First-principles data

When a F dopant on an O site (F(O)) in Hg1 Na2 O2 (I4/mmm, no. 139) (in the growth that favours it most) is calculated with r2SCAN with HSE06 band edges, the formation energy with Fermi level in mid gap is 1.53 eV.
We ran PBE0 on an O-on-N antisite next to an O-on-N antisite (O(N)–O(N)) in N2 O1 Si2 (Cmc21, no. 36) (remark: the host may rearrange around O_N–O_N(0); the host may rearrange around O_N–O_N(-1)) and found that its transition level above valence band (0/-1) is 5.57 eV.
When migration of the Sr vacancy in O16 Sr2 Zr7 (R-3, no. 148) (ion charge: 2, path: the easiest) is calculated with HSE06 on a learned potential's paths, the migration barrier is 1.42 eV.
We ran r2SCAN with HSE06 band edges on a N dopant on a S site (N(S)) in Lu1 Na1 S2 (R-3m, no. 166) and found that its emission width at 300 K (electron capture at charge 0) is 0.46 eV.
When the S self-interstitial (S(i)) in ordered SnTe0.5S1.5 (C2/m, no. 12) (in the growth that favours it most) is calculated with r2SCAN+rVV10 with HSE06 band edges (remark: further charges may be stable), the formation energy with Fermi level at valence band top (charge 0) is 0.92 eV.
We ran r2SCAN with HSE06 band edges on a vacancy on the Zn sublattice (V(Zn)) in As1 Ga1 S1 Zn1 (R3m, no. 160) (remark: further charges may be stable) and found that its transition level above valence band (-1/-2) is 0.68 eV and its transition level below conduction band (-1/-2) is 1.24 eV.
When a vacancy on the N sublattice (V(N)) in sodalite-type Mg4P6N12S is calculated with DD-RSH-CAM, the transition level above valence band (-1/-2) is 7.24 eV and the transition level below conduction band (-1/-2) is 0.33 eV.
We ran r²SCAN on the Bi2 O9 Sr1 Ta2 (100) surface (Aea2, no. 41) (a half layer of O termination above SrBi2Ta2O3) and found that its filled surface states above valence top is 0.20 eV and its tensile surface stress averaged over directions is 0.0 N/m.
We ran r²SCAN on a neutral vacancy on the Sr sublattice (V(Sr)) in O10 Si3 Sr1 Y2 (P21/m, no. 11) (Sr-rich) and found that its formation energy is 11.00 eV.
We ran r²SCAN on the Ca2 O4 Sn1 (111) surface (Pbam, no. 55) (2 O termination above CaO) and found that its surface energy is 1.13 J/m2.
We ran r2SCAN with HSE06 band edges on the Ca self-interstitial (Ca(i)) in As2 Ca1 O6 (P-31m, no. 162) (in the growth that favours it most) (remark: further charges may be stable) and found that its formation energy with Fermi level at valence band top (charge +2) is -2.53 eV, its formation energy with Fermi level at valence band top (charge +1) is 1.63 eV and its formation energy with Fermi level at valence band top (charge 0) is 5.21 eV.
We ran HSE on the La1 P1 S1 (001) surface (Pnma, no. 62) (S termination above S and La, from the bulk band edges) and found that its electron affinity is 4.61 eV.